monoclinic DyLa₂Cs₃Te₆ in C2/m by r²SCAN+rVV10 => hole effective mass along the a axis 0.53 m₀, m*_h,b 0.54 m₀, effective hole mass along the ab-plane normal 3.0 m₀
monoclinic HgPb₂O₂I₂ in C2/m by r²SCAN+rVV10 => valence-band hole effective mass at an angle of 7° to c 0.59 m₀, m*_h,b 0.79 m₀, m* of holes at 7° from the normal to (100) 2.3 m₀